Calculations on LaScCS (space group #160) with HSE06 hybrid DFT (remark: without LO-TO splitting) yield a maximum zone-center phonon frequency (no LO-TO splitting) of 491 1/cm. With GGA-PBEsol, we obtain for NaAlSnTe4 (space group #82) a compression modulus of 15 GPa. Calculations on Nb4AlGeC2 (space group #187) with r2SCAN meta-GGA yield a cell length a of 3.179 Å, a c of 13.22 Å, a density of 7.107 g/cm^3 and an avg. NN distance r_NN of 2.343 Å. Calculations on BaMnAs (space group #129) with LDA (VWN) yield a net magnetic moment μ of 0.62 μ_B/atom. With GGA-PBEsol, we obtain for LaYSn2 (space group #38) a DOS within ~0.2 eV of E_F of 0.689 states/eV per atom, an average Fermi velocity of 3.590 10⁵ m/s, a Voigt–Reuss–Hill shear modulus of 33.77 GPa, an E_VRH of 86.63 GPa, a directionally averaged bare plasma frequency of 3.062 eV and an orientation-averaged ρλ product of 21.55 10⁻¹⁶ Ω m². With PET-MAD-S 1.6 (machine-learned potential), we obtain for Bi2O2Se (space group I4/mmm) (remark: without LO-TO splitting) a maximum zone-center phonon frequency (no LO-TO splitting) of 427 1/cm. Calculations on CaScTaPt2 (space group #119) with rSCAN yield a formation enthalpy of -0.80 eV per atom. Calculations on Sc2TeSe3 (space group #115) with vdW-DF-cx yield a formation enthalpy of -1.24 eV per atom.